Compound; System; Method; Remark; Result
the aqueous cleavage of the Ge-Ge bond of GeH(GeH3)F-GeH3 (a cluster model of germanium) by HF2⁻; 3 further explicit waters, etchant at 1 mol/L, associative path; r2SCAN-D4/SMD//B3LYP-D4; "this method missed its lab check; the change with temperature is unreliable; ωB97M-V's barriers for Ge and SiGe are far above those from measured etch rates"; log10 of the reaction rate per bond in 1/s from the Eyring equation at 80 °C with 1 M etchant -8.1
aqueous-phase scission of the gallium–phosphorus bond in GaCl2(H2O)-PH2 (a molecular model for GaP) by H3PO4; explicit solvation by 3 further H2O, 1 mol dm⁻³ etchant, mechanism in which the metal first coordinates the new ligand; PBE0-D3(BJ)/SMD//B3LYP-D4; "this method missed its lab check; the change with temperature is unreliable; the metal has fewer neighbors than in many solids, so may react far more easily than its film; the metal may hold too few waters; ωB97M-V's barriers on metals are below measured ones"; "log10 of the reaction rate per bond in 1/s from the Eyring equation at 80 °C with 1 M etchant 5.6; log10 of the reaction rate per bond in 1/s from the Eyring equation at 160 °C with 1 M etchant 4.9"
aqueous cleavage of the Ti-N bond of Ti(OOH)(OH)2-NHTi(OH)3 (a cluster model of titanium nitride in peroxide) by HCl; pathway with the new ligand coordinating to the metal first, 3 additional explicit waters, preformed etchant complex at 1 mol/L; r2SCAN-D4/SMD//B3LYP-D4; "this method missed its lab check; the change with temperature is unreliable; the metal has fewer neighbors than in many solids, so may react far more easily than its film; the metal may hold too few waters; ωB97M-V's barriers on metals are below measured ones; forms with a further bridge, which can be much lower, were left out"; log10 k (Eyring, per bond, k in s⁻¹, 80 °C, 1 M preassociated etchant) 7.2
the aqueous cleavage of the Si-N bond of Si(OH)3-N(CH3)2 (a cluster model of SiCN) by OH⁻; 3 further explicit waters, etchant at 1 mol/L, associative path; r2SCAN-D4/SMD//B3LYP-D4; "this method missed its lab check; the change with temperature is unreliable; ωB97M-V's Si-N barriers are far below those from measured etch rates"; log10 of the reaction rate per bond in 1/s from the Eyring equation at 80 °C with 1 M etchant 5.7
the aqueous cleavage of the Si-C bond of Si(OH)3-CH2NH2 (a cluster model of a low-k film, as made or after a plasma) by HF; 3 further explicit waters, etchant at 1 mol/L, associative path; ωB97M-V/C-PCM//B3LYP-D4; "this method missed its lab check; the change with temperature is unreliable"; log10 of the reaction rate per bond in 1/s from the Eyring equation at 80 °C with 1 M etchant -2.5
acid hydrolysis of the Ge–Si bond in the SiGe cluster model Ge(SiH3)(OH)2-SiH3 by aqueous H3O⁺; with 3 extra water molecules treated explicitly, 1 mol L⁻¹ etchant, direct pathway involving no adduct; PBE0-D3(BJ)/SMD//B3LYP-D4; "this method missed its lab check; the change with temperature is unreliable; probably too high, as the hydronium must stay beside the bond; ωB97M-V's barriers for Ge and SiGe are far above those from measured etch rates"; "log10 of the reaction rate per bond in 1/s from the Eyring equation at 80 °C with 1 M etchant -16.3; log10 of the reaction rate per bond in 1/s from the Eyring equation at 160 °C with 1 M etchant -13.0"
reaction of the F⁻ anion with the silicon nitride model compound Si(NHSiH3)(NH2)2-NHSiH3 to break the Si–N bond under aqueous conditions; explicit solvation by 3 further H2O, 1 mol dm⁻³ etchant, by an associative mechanism; r2SCAN-D4/SMD//B3LYP-D4; "this method missed its lab check; the change with temperature is unreliable; ωB97M-V's Si-N barriers are far below those from measured etch rates"; log10 of the reaction rate per bond in 1/s from the Eyring equation at 80 °C with 1 M etchant 0.3
reaction of the F⁻ anion with the silicon nitride model compound Si(NHSiH3)2(OH)-NHSiH3 to break the Si–N bond under aqueous conditions; explicit solvation by 3 further H2O, 1 mol dm⁻³ etchant, by an associative mechanism; r2SCAN-D4/SMD//B3LYP-D4; "this method missed its lab check; the change with temperature is unreliable; ωB97M-V's Si-N barriers are far below those from measured etch rates"; log10 of the reaction rate per bond in 1/s from the Eyring equation at 80 °C with 1 M etchant 3.0